r2SCAN predicts that tetragonal Y-Rh-In compound Y$_3$Rh$_4$In (P4/mmm, no. 123) has a reflectance (450 nm) of 37 %, a reflectance (550 nm) of 46 %, a reflectance (633 nm) of 53 % and a reflectance (650 nm) of 53 %.
r2SCAN gives tetragonal As1 Ge2 Nb5 (I4/mcm, no. 140) a reflectance (450 nm) of 48 %, a reflectance (550 nm) of 50 %, a reflectance (633 nm) of 52 % and a reflectance (650 nm) of 52 %.
r2SCAN gives hexagonal ordered Ti$_2$Sn$_{0.5}$Ge$_{0.5}$N (P$\bar{6}$m2, no. 187) a reflectance (450 nm) of 49 %, a reflectance (550 nm) of 54 %, a reflectance (633 nm) of 52 % and a reflectance (650 nm) of 52 %.
r2SCAN gives orthorhombic Ba-Pt-Sn compound Ba$_3$Pt$_2$Sn$_7$ (Cmmm, no. 65) a reflectance (450 nm) of 46 %, a reflectance (550 nm) of 53 %, a reflectance (633 nm) of 58 % and a reflectance (650 nm) of 58 %.
r2SCAN gives orthorhombic ordered PtGa$_{0.5}$Al$_{1.5}$ (Pmc2$_1$, no. 26) a reflectance (450 nm) of 52 %, a reflectance (550 nm) of 50 %, a reflectance (633 nm) of 53 % and a reflectance (650 nm) of 53 %.
r2SCAN predicts that trigonal barium ytterbium tantalum oxide Ba$_3$YbTa$_2$O$_9$ (P$\bar{3}$m1, no. 164) has a reflectance (450 nm) of 12 %, a reflectance (550 nm) of 7 %, a reflectance (633 nm) of 13 % and a reflectance (650 nm) of 14 %.
r2SCAN gives CaZn11 (I41/amd) a reflectance (450 nm) of 74 %, a reflectance (550 nm) of 76 %, a reflectance (633 nm) of 72 % and a reflectance (650 nm) of 72 %.
r2SCAN gives hexagonal palladium gallium phosphide Pd$_6$Ga$_2$P (P$\bar{6}$2m, no. 189) a reflectance (450 nm) of 52 %, a reflectance (550 nm) of 61 %, a reflectance (633 nm) of 54 % and a reflectance (650 nm) of 51 %.
r2SCAN predicts that BaCaGaGeN (P21/m) has a reflectance (450 nm) of 40 %, a reflectance (550 nm) of 40 %, a reflectance (633 nm) of 36 % and a reflectance (650 nm) of 36 %.
r2SCAN+rVV10 gives rhombohedral Ge3 Ir1 Te4 Y8 (R$\bar{3}$m, no. 166) a reflectance (450 nm) of 38 %, a reflectance (550 nm) of 33 %, a reflectance (633 nm) of 38 % and a reflectance (650 nm) of 38 %.
r2SCAN predicts that Ni2Pt2SnSi (P4mm) has a reflectance (450 nm) of 45 %, a reflectance (550 nm) of 51 %, a reflectance (633 nm) of 55 % and a reflectance (650 nm) of 56 %.
r2SCAN gives La2RhAuZn (P21/m) a reflectance (450 nm) of 49 %, a reflectance (550 nm) of 49 %, a reflectance (633 nm) of 52 % and a reflectance (650 nm) of 53 %.